Calculated properties

compound & case & theory & remark & thermochemical threshold energy at 0 K [eV] \\
\hline
gas-phase dissociative ionization e⁻ + ZnEt2(OH2) → ZnEt2⁺ + H2O + 2 e⁻ & - & B2GP-PLYP-D3(BJ)//ωB97X-D3(BJ) & not checked against measurements & 8.28 \\
CF₃⁻ + SiH₃ fragmentation channel in DEA to gaseous SiH₃(CF₃) & - & PBE0-D3(BJ)//ωB97X-D3(BJ) & not checked against measurements & 1.91 \\
gas-phase dissociative ionization e⁻ + P(OMe)2 → P(OMe) + OCH3⁺ (rearranged) + 2 e⁻ & - & CCSD(T)//ωB97X-D3(BJ) & not checked against measurements & 10.74 \\
gas-phase dissociative electron attachment e⁻ + AlMe2(iPr) → AlMe2⁻ + iPr & - & CCSD(T)//ωB97X-D3(BJ) & not checked against measurements & 2.12 \\
gas-phase dissociative ionization e⁻ + ZnH(vinyl) → ZnH⁺ + C2H3 + 2 e⁻ & - & PBE0-D3(BJ)//ωB97X-D3(BJ) & not checked against measurements & 11.24 \\
gas-phase dissociative ionization e⁻ + Sb(SiMe3) → Sb + SiMe3⁺ + 2 e⁻ & - & B2GP-PLYP-D3(BJ)//ωB97X-D3(BJ) & not checked against measurements & 8.49 \\
gas-phase electron-impact dissociative ionization e + WClBr → WBr⁺ + Cl + 2e & - & B2GP-PLYP-D3(BJ)//ωB97X-D3(BJ) & not checked against measurements; a ground state's spin is unsure & 12.30 \\
gas-phase dissociative ionization e⁻ + AlMe2(SMe) → AlMe(SMe)⁺ + CH3 + 2 e⁻ & - & ωB97M-V//ωB97X-D3(BJ) & not checked against measurements & 9.96 \\
electron-induced heterolytic cleavage WCl₃Br → WCl₂Br⁺ + Cl⁻ in the gas phase & - & ωB97M-V//ωB97X-D3(BJ) & not checked against measurements; a ground state's spin is unsure & 8.45 \\
the gas-phase dissociative electron attachment e⁻ + MoH2F4 → MoHF4 + H⁻ & - & PBE0-D3(BJ)//ωB97X-D3(BJ) & not checked against measurements & 0.90 \\
gas-phase electron-impact dissociative ionization e + SiHFI → SiHI⁺ + F + 2e & - & PBE0-D3(BJ)//ωB97X-D3(BJ) & not checked against measurements & 13.69 \\
the gas-phase dissociative electron attachment e⁻ + Al(OAc)3 → Al(OAc)2 + OAc⁻ & - & B2GP-PLYP-D3(BJ)//ωB97X-D3(BJ) & not checked against measurements & 2.81 \\
reaction GaFCl₂(g) + e⁻ → GaFCl⁻(g) + Cl(g) & - & ωB97M-V//ωB97X-D3(BJ) & not checked against measurements & 1.06 \\
gas-phase dissociative ionization e⁻ + SnEt3 → SnEt2⁺ + C2H5 + 2 e⁻ & - & B2GP-PLYP-D3(BJ)//ωB97X-D3(BJ) & not checked against measurements & 8.82 \\
the gas-phase dissociative electron attachment e⁻ + YCl2(OiPr) → YCl(OiPr)⁻ + Cl & - & r²SCAN-D4//ωB97X-D3(BJ) & not checked against measurements & 4.40 \\
gas-phase dissociative ionization e⁻ + Si(OEt)4 → Si(OEt)3 + OEt⁺ (rearranged) + 2 e⁻ & - & r²SCAN-D4//ωB97X-D3(BJ) & not checked against measurements & 11.38 \\
dissociative electron attachment to gas-phase La(OH) giving La⁻ + OH & - & B2GP-PLYP-D3(BJ)//ωB97X-D3(BJ) & not checked against measurements; an atom's spin-orbit lowering may be too small & 5.11 \\
Br⁻ production by DEA to gas-phase RuCl₂Br₂ with RuCl₂Br as the neutral fragment & - & PBE0-D3(BJ)//ωB97X-D3(BJ) & not checked against measurements & -1.29 \\
gas-phase electron-impact dissociative ionization e + SiOFBr → SiOBr⁺ + F + 2e & - & PBE0-D3(BJ)//ωB97X-D3(BJ) & not checked against measurements & 15.02 \\
gas-phase dissociative ionization e⁻ + SnCl2(NCMe) → SnCl(NCMe)⁺ + Cl + 2 e⁻ & NCMe: acetonitrile & CCSD(T)//ωB97X-D3(BJ) & not checked against measurements & 9.96 \\
gas-phase dissociative electron attachment e⁻ + OMCTS → C7H21O4Si4 (SMILES C[Si]1O[Si](C)(C)O[Si](C)(C)O[Si](C)(C)O1) + CH3⁻ & parent molecule: octamethylcyclotetrasiloxane & ωB97M-V//ωB97X-D3(BJ) & not checked against measurements & 4.15 \\
gas-phase dissociative ionization e⁻ + InCpMe → InMe⁺ + Cp + 2 e⁻ & - & CCSD(T)//ωB97X-D3(BJ) & not checked against measurements & 8.61 \\
gas-phase dissociative ionization e⁻ + AlMe2Cl → AlMe2 + Cl⁺ + 2 e⁻ & - & CCSD(T)//ωB97X-D3(BJ) & not checked against measurements & 18.18 \\
gas-phase dissociative electron attachment e⁻ + AlCl2(StBu) → AlCl(StBu) + Cl⁻ & - & ωB97M-V//ωB97X-D3(BJ) & not checked against measurements & 1.49 \\